DFT results

Na2CaGeCl6 (space group R3) / r²SCAN / lowest optical phonon at the zone centre (negative if imaginary): 77.93 cm⁻¹ / mean electronic relative permittivity: 3.106 / long-wavelength refractive index (mean over directions): 1.762 / birefringence (extraordinary less ordinary index): 0.005
Sr2Fe2OS2Cl2 (space group I4/mmm), +2% uniaxial strain along [001], other dimensions held / GGA-PBEsol / lowest optical phonon at the zone centre (negative if imaginary): -57.70 cm⁻¹
CuAu-type NbIr, -0.8% biaxial strain in the (110) plane / N12 / lowest optical phonon at the zone centre (negative if imaginary): 145.5 cm⁻¹
Hf2S3 (space group R-3m) / rev-vdW-DF2 / lowest optical phonon at the zone centre (negative if imaginary): 73.88 cm⁻¹
ZrTiPd (space group P4/nmm), +1.6% biaxial strain in the (001) plane / EAM (force field) (remark: doubtful: it relaxed to a cell whose proportions differ from the given one's by over 8%) / lowest optical phonon at the zone centre (negative if imaginary): 88.26 cm⁻¹
AgIrS2 (space group R-3m) / optB88-vdW / lowest optical phonon at the zone centre (negative if imaginary): 58.51 cm⁻¹
Mg2ScPd (space group F-43m) / MACE-MPA-0 (machine-learned potential) / lowest optical phonon at the zone centre (negative if imaginary): 78.78 cm⁻¹
FePbF6 (space group R-3), on the lattice of FeSnF6 / r²SCAN / lowest optical phonon at the zone centre (negative if imaginary): 93.25 cm⁻¹
Ga4AlP2Sb3 (space group R3m) / SevenNet-0 (machine-learned potential) / lowest optical phonon at the zone centre (negative if imaginary): 26.57 cm⁻¹
LaRhCo2 (space group R-3m) / HSE / lowest optical phonon at the zone centre (negative if imaginary): -39.87 cm⁻¹
Y5B (space group R-3m) / PET-OMat-S (machine-learned potential) / lowest optical phonon at the zone centre (negative if imaginary): 30.80 cm⁻¹
Ti4C2PS (space group P-6m2) / SevenNet-l3i5 (machine-learned potential) / lowest optical phonon at the zone centre (negative if imaginary): 123.1 cm⁻¹
AuAlS2 (space group I4/mcm) / PET-OMat-S (machine-learned potential) / lowest optical phonon at the zone centre (negative if imaginary): -177.3 cm⁻¹
BaCaSn (space group P4/nmm) / GGA-PBEsol / lowest optical phonon at the zone centre (negative if imaginary): 52.99 cm⁻¹
Be4SO7 (space group F-43m) / r²SCAN / lowest optical phonon at the zone centre (negative if imaginary): 190.6 cm⁻¹ / mean lattice thermal conductivity at 300 K: 45.51 W/(m K) / mean lattice thermal conductivity at 300 K with a single isotope of each element: 45.66 W/(m K)
MgIn2GeN4 (space group I-4) / PET-MAD-S 1.6 (machine-learned potential) / lowest optical phonon at the zone centre (negative if imaginary): 143.2 cm⁻¹
SnSSe (space group I41md), +1.5% uniaxial strain along [110] / r²SCAN / lowest optical phonon at the zone centre (negative if imaginary): 55.91 cm⁻¹ / mean lattice thermal conductivity at 300 K: 4.258 W/(m K) / lattice thermal conductivity across the c axis at 300 K: 4.302 W/(m K) / lattice thermal conductivity along the c axis at 300 K: 4.170 W/(m K) / mean lattice thermal conductivity at 300 K with a single isotope of each element: 4.311 W/(m K)
GeSi9 (space group Imm2) / PET-OMAD-S (machine-learned potential) / lowest optical phonon at the zone centre (negative if imaginary): 92.62 cm⁻¹ / mean lattice thermal conductivity at 300 K: 42.51 W/(m K) / mean lattice thermal conductivity at 300 K with a single isotope of each element: 45.50 W/(m K); vs experiment: Si0.9Ge0.1 (alloy, Fd-3m): thermal conductivity 10 W/(m K) (323 K, approximate value, thin film)
Ag4Al (space group Immm), at 15 GPa / HSE / lowest optical phonon at the zone centre (negative if imaginary): 76.66 cm⁻¹
TaP (space group I41md), -0.8% uniaxial strain along [110] / r²SCAN / lowest optical phonon at the zone centre (negative if imaginary): 142.2 cm⁻¹
ordered Zr0.5Ti0.5Si (space group P21/m) / PET-OMat-S (machine-learned potential) / lowest optical phonon at the zone centre (negative if imaginary): 164.0 cm⁻¹
SrIrGe2 (space group R-3m), +2.25% biaxial strain in the (0001) plane / PET-OMAD-S (machine-learned potential) / lowest optical phonon at the zone centre (negative if imaginary): 68.91 cm⁻¹
NiCu2Zn (space group Fm-3m) / PET-OMat-S (machine-learned potential) / lowest optical phonon at the zone centre (negative if imaginary): 168.8 cm⁻¹
HfMnGa (space group I4mm) / DFT-LDA / lowest optical phonon at the zone centre (negative if imaginary): 168.1 cm⁻¹